First-principles data

compound  symmetry  functional  volume [Å³/atom]
InSe3Y  Cm  r2SCAN+D3(BJ)-ATM  28.9